DFT results

According to r2SCAN+rVV10, Sr11YTi8O28 (Cm) has a surface energy of the most stable facet and termination of 0.87 J m⁻². According to r2SCAN, SmAl4C3N (P21/m) has a V/N of 12.3 A^3/atom. At the r2SCAN level, Ag8Ir8O27 (P-4m2) shows a bulk modulus K of 159 GPa. At the r2SCAN level, the (01-12) surface of Ca2BiTaO6 (R3) shows a surface energy γ of 0.83 J m⁻². According to r2SCAN, Ba3Ta6Si4O26 (P-62m) has a heat of formation of -3.23 eV atom⁻¹. According to r2SCAN, Ni3Pt (P6_3/mmc) has a net spin moment of 0.70 μB per atom. Experimentally, Ni0.75Pt0.25 (alloy) has a saturation moment per atom of 0.44 μB. At the r2SCAN+U+rVV10 level, Fe5O6 (P1) shows a bulk modulus K of 139 GPa. According to the study of a defect (r2SCAN+rVV10, along one configuration coordinate), a P atom occupying a S lattice site in LiCd2Zn2AlS6 (P1) has a RT width of the acceptor PL band of 0.35 eV and a Huang-Rhys factor of the defect of 11.8. At the r2SCAN+rVV10 level, RbF (rubidium fluoride) (P6_3/mmc) shows an elastic shear modulus of 14 GPa and an E-modulus of 36 GPa. Experiment gives RbF (NaCl structure, Fm-3m) a Young's modulus of 33.35 GPa (polycrystal, 298 K, Voigt-Reuss-Hill average of single-crystal constants, from single-crystal elastic constants). Experiment gives RbF (rock salt, Fm-3m) a shear modulus of 12.74 GPa (single crystal, 300 K, Hill average from single-crystal constants, ultrasonic pulse). According to r2SCAN+rVV10, Mn4SnBi3 (P6_3/mmc) has an elastic shear modulus of 30 GPa and an E-modulus of 77 GPa. At the r2SCAN level, BeAl2SiO6 (Pmna) shows a heat of formation of -3.12 eV atom⁻¹. At the r2SCAN+rVV10 level, the (100) surface plane of PdPtSb2Se2 (P2_1) shows a surface energy γ of 0.50 J m⁻². At the HSE06 level, Na2ZrO3 (sodium zirconate) (C2/m) shows a calculated Eg (direct) of 6.13 eV and a calculated Eg (with SOC) of 6.10 eV. At the r2SCAN level, the (010) surface of KAlOS (Cmce) shows a surface energy γ of 0.12 J m⁻². According to r2SCAN, Mg2GaPN4 (Pmn2_1) has a heat of formation of -0.97 eV atom⁻¹. At the HSE06 level, Cs3K8SbTe4 (I4/m) shows a calculated Eg (direct) of 1.38 eV and a calculated Eg (with SOC) of 1.23 eV. According to an optimally tuned hybrid with spin-orbit coupling, NaBiSe2 (R-3m) has a calculated band-gap energy of 1.18 eV. At the r2SCAN level, the (110) surface plane of ZrInAl2 (I4/mmm) shows a work function of 3.90 eV. According to r2SCAN+rVV10, the (100) surface plane of AlVO4 (aluminum vanadate) (C2/m) has an ionization energy (IE) calculated with a semilocal XC functional of 9.73 eV and a semilocal electron affinity χ = E_vac − EC of 7.04 eV. At the HSE06+D3 level, NaAs4S6Br (C2/m) shows a calculated band-gap energy of 2.18 eV. At the r2SCAN level, K2BaGe4B14N14 (P1) shows a crystal density of 2.62 g cm⁻³, a ΔE vs. competing phases of 39 meV per atom and an E_coh of 6.09 eV atom⁻¹. At the HSE06 level, LiCd4Zn6InS12 (P2/m) shows a calculated band-gap energy of 2.42 eV. According to a hydrogen-like model (on r2SCAN+rVV10's band mass), a Se atom occupying an As lattice site in CuAu-I ordered InGaAs2 (P-4m2) (remark: a hydrogen-like estimate) has a donor energy level below the bottom of the conduction band of 0.00 eV and a depth of the defect's deepest level from the nearer band edge of 0.00 eV. At the r2SCAN level, MgZn2Mo2O9 (P2_1/m) shows a heat of formation of -2.13 eV atom⁻¹. At the HSE06 level, orthorhombic perovskite barium titanate shows a calculated Eg (direct) of 4.19 eV. In experiments on BaTiO3 (tetragonal, P4mm), the smallest direct gap is 3.13 eV (single crystal, 298 K, from k^2 extrapolation, optical absorption edge). At the derived from HSE06, and from the study of a defect (r2SCAN, against HSE06's band edges) level, an interstitial H atom in LiGaZrSn2Ta2O13 (C222_1) shows a H⁺ formation energy at the hydrogen donor level of 1.67 eV. At the r2SCAN level, W2TeS3 (P3m1) shows a net spin moment of 0.00 μB per atom. At the r2SCAN level, Nd3Y2Ge3 (P6_3/mcm) shows a V/N of 27.0 A^3/atom. At the r2SCAN level, the (112) surface plane of HfCuSi (Pnma) shows a surface energy γ of 2.01 J m⁻². According to r2SCAN, WCoSi (Ama2) has a √⟨v_F²⟩ of 2.99 10⁵ m/s, an ωp (E ∥ a) of 2.57 eV, a plasma energy along the b direction of 1.91 eV and a plasma frequency along the c axis of 1.50 eV. According to r2SCAN, the (110) surface plane of Sc3Ni6Si2 (Im-3m) (spin polarisation off) has a surface energy γ of 1.95 J m⁻². According to derived from HSE06, and from the study of doping limits (r2SCAN+rVV10, against HSE06's band edges), ZnIn10Al8SiP20 (P1) has an energy difference between the n-type and p-type doping limits of 0.65 eV.